Formula & Symmetry & Case & Method & Remark & Surface energy per unit area [J m⁻²] & lab value \\
\hline
β-gallium(III) oxide & - & (1 0 0)-oriented surface, 11.9 Å film & GGA-PBEsol & - & 0.59 & - \\
hexagonal Cr$_2$SbTe & P-6m2, hexagonal & (11-20)-oriented surface, 6.0 Å film & MACE-MPA-0 (machine-learned potential) & - & 0.71 & - \\
fcc ruthenium metal & - & (1 1 1)-oriented surface, 15.4 Å film & GGA-PBEsol & doubtful: it includes the strain energy of another functional's geometry & 2.76 & - \\
ZrTiSi2 & Pmn21 & (100) surface, 5.6 Å film & DFT-LDA & doubtful: it includes the strain energy of another functional's geometry & 2.16 & - \\
rock-salt magnesium selenide & - & (1 1 0)-oriented surface, 9.7 Å film & GGA-PBEsol & doubtful: it includes the strain energy of another functional's geometry & 0.97 & - \\
cubic Fe (iron) & Fm-3m, cubic & (0 0 1)-oriented surface, 13.6 Å film & GGA-PBE & doubtful: it includes the strain energy of another functional's geometry & 3.34 & Fe (phase not stated): mean surface energy = 2.1 J/m² (generally measured just below melting point) \\
tetragonal ordered PtCd$_{0.5}$Zn$_{0.5}$ & P4/mmm, tetragonal & (1 1 0)-oriented surface, 6.1 Å film & DFT-LDA & - & 2.04 & - \\
tetragonal GeS2 & I-42d & (110) surface, 9.8 Å film & rSCAN & doubtful: it includes the strain energy of another functional's geometry & 0.58 & - \\
cubic Pd (palladium) & Fm-3m, cubic & (1 1 1)-oriented surface, 11.4 Å film & GGA-PBE & - & 1.33 & Pd (fcc, Fm-3m): mean surface energy = 2.1 J/m² \\
zinc-blende FeN & F-43m & (110) surface, 7.5 Å film & r²SCAN & doubtful: it includes the strain energy of another functional's geometry & 1.78 & - \\
hexagonal molybdenum phosphide & - & (11-20)-oriented surface, 11.3 Å film & MACE-MPA-0 (machine-learned potential) & - & 2.24 & - \\
rhombohedral HfSiC$_2$ & R3m, rhombohedral & (11-20)-oriented surface, 5.0 Å film & RPBE & doubtful: it includes the strain energy of another functional's geometry & 1.53 & - \\